Simulation summary

## Ca3Pd3Ga8 (space group C2/m)
DFT-r2SCAN results
interband ε2 at 3 eV: 12
interband ε2 at 5 eV: 6.2

## HfZr2NbO (space group P4/mmm)
DFT-r2SCAN results
interband ε2 at 0.5 eV: 38
interband ε2 at 0.75 eV: 46
interband ε2 at 1 eV: 47
interband ε2 at 1.25 eV: 44
interband ε2 at 1.5 eV: 29
interband ε2 at 2 eV: 23

## YRuIn5 (space group P4/mmm)
DFT-r2SCAN results
interband ε2 at 3 eV: 17
interband ε2 at 5 eV: 7.1

## antiperovskite Ba3SnO (space group Pm-3m)
r2SCAN+rVV10 results
interband ε2 at 0.5 eV: 13
interband ε2 at 0.75 eV: 12
interband ε2 at 1 eV: 11
interband ε2 at 1.25 eV: 10
interband ε2 at 1.5 eV: 10
interband ε2 at 2 eV: 12

## YB2C (space group Pbam)
DFT-r2SCAN results
interband ε2 at 3 eV: 5.7
interband ε2 at 5 eV: 7.9

## LaCu6Ga6 (space group Immm)
DFT-r2SCAN results
interband ε2 at 0.5 eV: 66
interband ε2 at 0.75 eV: 39
interband ε2 at 1 eV: 32
interband ε2 at 1.25 eV: 34
interband ε2 at 1.5 eV: 30
interband ε2 at 2 eV: 32

## Pd2ZrIn (space group P63/mmc)
DFT-r2SCAN results
interband ε2 at 0.5 eV: 34
interband ε2 at 0.75 eV: 36
interband ε2 at 1 eV: 19
interband ε2 at 1.25 eV: 13
interband ε2 at 1.5 eV: 7.7
interband ε2 at 2 eV: 14

## LaNiPdP2 (space group P4/nmm)
DFT-r2SCAN results
interband ε2 at 3 eV: 12
interband ε2 at 5 eV: 9.5